Computed values

Task: estimate the RPBE on rescaled r²SCAN geometries result for a freestanding 1.84 nm thick membrane with (111) surface orientation, made of CoSi₂ in Fm3̄m (atomic layers: 18, termination: Si on Co (both surfaces), as-cut outer layer spacing: 0.77 Å, adsorbate: O (ordered, top surface), coverage: 8.2 atoms/nm²) (remark: this method missed its lab check on elements' work functions).
Answer: mean work function φ (upper and lower surfaces) 5.91 eV

Task: estimate the r²SCAN+rVV10 result for Br-covered Mo(110) at a coverage of 1.2 Br atoms/nm², starting from the clean surface (0.84 nm² supercell) (remark: this method missed its lab check on level shifts).
Answer: electron work function 4.53 eV and Δφ vs. the unmodified surface -0.13 eV

Q: What does RPBE on rescaled PBEsol geometries give for a free-standing 1.72 nm diameter [110] nanowire of Pt in Fm-3m (43 atoms per repeat) (remark: this method missed its lab check on elements' work functions)?
A: The Φ is 5.39 eV.

Task: estimate the RPBE//r²SCAN+rVV10 result for H-covered NiAl(110) at a coverage of 4.3 H atoms/nm², starting from the clean surface (0.92 nm² supercell) (remark: r2SCAN+rVV10 missed its lab check on level shifts).
Answer: electron work function 4.41 eV and Δφ vs. the unmodified surface -0.21 eV

Q: What does rev-vdW-DF2 give for Cl adlayer on the Ru(0001) surface (supercell area of 1.02 nm²) (remark: a forced packing, past saturation)?
A: The WF at 12.8 per nm² is 5.70 eV and the mean atoms-in-molecules (Bader) net charge per adsorbate at 12.8 per square nanometre is -0.32 e.

Task: estimate the rev-vdW-DF2 result for an adlayer of CHC on Co(0001) (0.85 nm² cell).
Answer: WF at 4.7 per nm² 4.55 eV, mean atoms-in-molecules (Bader) net charge per adsorbate at 4.7 per square nanometre -0.83 e, WF at 5.9 per nm² 4.28 eV, mean atoms-in-molecules (Bader) net charge per adsorbate at 5.9 per square nanometre -0.75 e, WF at 7.1 per nm² 4.14 eV and mean atoms-in-molecules (Bader) net charge per adsorbate at 7.1 per square nanometre -0.70 e

Q: What does PBEsol on rescaled r²SCAN geometries give for a freestanding 1.74 nm thick membrane with (110) surface orientation, made of Ag in Fm3̄m (12 monolayers) (remark: this method missed its lab check on elements' work functions)?
A: The Φ is 4.33 eV.

Task: estimate the r²SCAN result for a free-standing 0.21 nm thick (100) film of TiN in Fm-3m (1 atomic layer) (remark: this method missed its lab check on elements' work functions; magnetic here, unlike the bulk, perhaps spuriously).
Answer: Φ 4.16 eV

Task: estimate the rev-vdW-DF2 result for an adlayer of NH3 on Mo/N-terminated β-Mo2N(001) (1.08 nm² cell).
Answer: WF at 7.4 per nm² 2.50 eV, mean atoms-in-molecules (Bader) net charge per adsorbate at 7.4 per square nanometre -0.11 e, WF at 8.3 per nm² 2.46 eV and mean atoms-in-molecules (Bader) net charge per adsorbate at 8.3 per square nanometre -0.12 e

Q: What does r²SCAN+rVV10 give for a fully strained (unrelaxed in-plane) epitaxial V layer on Fe(110) (2 ML)?
A: The electron work function is 5.28 eV, the shortest interfacial bond length to substrate Fe is 2.51 Å, the first-layer Bader charge per atom is 0.33 e, the surface-layer spin moment per atom, magnitude, from Hirshfeld analysis is 0.07 μ_B and the d-band centre of the outermost atomic layer, referenced to the Fermi energy is 0.83 eV.

Task: estimate the rev-vdW-DF2 result for adsorbed CH₃O on the (111) surface of iridium (supercell area of 1.03 nm²).
Answer: WF at 8.7 per nm² 4.09 eV, mean atoms-in-molecules (Bader) net charge per adsorbate at 8.7 per square nanometre -0.41 e, WF at 9.7 per nm² 4.13 eV, mean atoms-in-molecules (Bader) net charge per adsorbate at 9.7 per square nanometre -0.40 e, WF at 10.7 per nm² 4.11 eV and mean atoms-in-molecules (Bader) net charge per adsorbate at 10.7 per square nanometre -0.40 e

Q: What does rev-vdW-DF2 give for an adlayer of atomic P on Al-terminated RuAl(100) (1.07 nm² cell) (remark: at best metastable in rev-vdW-DF2)?
A: The WF at 14.9 per nm² is 4.85 eV and the mean atoms-in-molecules (Bader) net charge per adsorbate at 14.9 per square nanometre is -0.55 e.

Q: What does rev-vdW-DF2 give for an adlayer of NH on W(110) (1.14 nm² cell)?
A: The WF at 0.9 per nm² is 4.76 eV, the mean atoms-in-molecules (Bader) net charge per adsorbate at 0.9 per square nanometre is -0.97 e, the WF at 3.5 per nm² is 4.01 eV, the mean atoms-in-molecules (Bader) net charge per adsorbate at 3.5 per square nanometre is -0.97 e, the WF at 5.3 per nm² is 3.53 eV and the mean atoms-in-molecules (Bader) net charge per adsorbate at 5.3 per square nanometre is -0.97 e.

Task: estimate the RPBE//r²SCAN+rVV10 result for H-covered Al(111) at a coverage of 21.8 H atoms/nm², starting from the clean surface (0.83 nm² supercell) (remark: a rebuilt layer, which a real surface needn't reach; r2SCAN+rVV10 missed its lab check on level shifts).
Answer: electron work function 4.18 eV and Δφ vs. the unmodified surface 0.16 eV

Task: estimate the rev-vdW-DF2 result for an adlayer of CH3C on Si-terminated IrSi(011) (axes b < a < c) (1.57 nm² cell) (remark: the surface itself rearranges; at best metastable in rev-vdW-DF2).
Answer: WF at 10.2 per nm² 3.43 eV and mean atoms-in-molecules (Bader) net charge per adsorbate at 10.2 per square nanometre -0.95 e

Q: What does r²SCAN+rVV10 give for O-covered Cu(111) at a coverage of 6.1 O atoms/nm², starting from the clean surface (0.66 nm² supercell) (remark: this method missed its lab check on level shifts)?
A: The electron work function is 6.45 eV and the Δφ vs. the unmodified surface is 1.50 eV.

Task: estimate the r²SCAN+rVV10 result for a fully strained (unrelaxed in-plane) epitaxial Co layer on Al(110) (3 ML) (remark: two layers have merged into one denser, buckled layer; a form with a torn or sheared substrate is lower).
Answer: electron work function 4.79 eV, shortest interfacial bond length to substrate Al 2.35 Å, surface-layer spin moment per atom, magnitude, from Hirshfeld analysis 2.04 μ_B and d-band centre of the outermost atomic layer, referenced to the Fermi energy -1.92 eV

Q: What does r²SCAN+rVV10 give for a fully strained (unrelaxed in-plane) epitaxial Os layer on Pt(100) (3 ML) (remark: the program warned about an electronic state)?
A: The electron work function is 5.30 eV, the shortest interfacial bond length to substrate Pt is 2.71 Å, the first-layer Bader charge per atom is 0.17 e, the surface-layer spin moment per atom, magnitude, from Hirshfeld analysis is 0.48 μ_B and the d-band centre of the outermost atomic layer, referenced to the Fermi energy is -1.50 eV.

Q: What does RPBE//r²SCAN+rVV10 give for (010)-oriented NiSi (Pnma axes, b shortest) with 7.1 fluorine atoms per square nanometer adsorbed on its previously bare surface (1.13 nm² supercell) (remark: a rebuilt layer, which a real surface needn't reach; the starting surface has a lower form)?
A: The electron work function is 5.88 eV and the Δφ vs. the unmodified surface is 1.33 eV.

Task: estimate the rev-vdW-DF2 result for layer of N adatoms on the Si-terminated (101̄2) surface of TaSi₂ (supercell area of 1.53 nm²) (remark: the surface itself rearranges).
Answer: WF at 9.8 per nm² 4.86 eV, mean atoms-in-molecules (Bader) net charge per adsorbate at 9.8 per square nanometre -1.92 e, WF at 15.7 per nm² 5.79 eV and mean atoms-in-molecules (Bader) net charge per adsorbate at 15.7 per square nanometre -1.97 e

Task: estimate the r²SCAN+rVV10 result for a silver film strained to the in-plane lattice constant of bare, tungsten-terminated WC(0001) (3 ML).
Answer: electron work function 4.26 eV, shortest interfacial bond length to substrate W 2.88 Å, first-layer Bader charge per atom -0.18 e, surface-layer spin moment per atom, magnitude, from Hirshfeld analysis 0.00 μ_B and d-band centre of the outermost atomic layer, referenced to the Fermi energy -4.44 eV

Task: estimate the rev-vdW-DF2 result for adsorbed Rh atoms on the Si-terminated RhSi(011) facet, MnP prototype, axis order b < a < c (supercell area of 1.58 nm²) (remark: the surface itself rearranges).
Answer: WF at 12.6 per nm² 4.91 eV, mean atoms-in-molecules (Bader) net charge per adsorbate at 12.6 per square nanometre -0.33 e, WF at 17.7 per nm² 5.07 eV, mean atoms-in-molecules (Bader) net charge per adsorbate at 17.7 per square nanometre -0.31 e, WF at 20.2 per nm² 5.11 eV and mean atoms-in-molecules (Bader) net charge per adsorbate at 20.2 per square nanometre -0.25 e

Task: estimate the r²SCAN+rVV10 result for pseudomorphic Mg on TiN(111) with 1 ML O in place of the next N layer (2 ML) (remark: an idealized termination).
Answer: electron work function 3.97 eV, shortest interfacial bond length to substrate O 2.15 Å and surface-layer spin moment per atom, magnitude, from Hirshfeld analysis 0.00 μ_B

Task: estimate the PBEsol on rescaled r²SCAN geometries result for a freestanding 1.11 nm thick membrane with (0001) surface orientation, made of MoP in P6̄m2 (thickness 7 atomic layers, two Mo-terminated surfaces, plus an ordered top-side N adlayer, areal density 5.5 at./nm²) (remark: this method missed its lab check on elements' work functions).
Answer: mean work function φ (upper and lower surfaces) 4.51 eV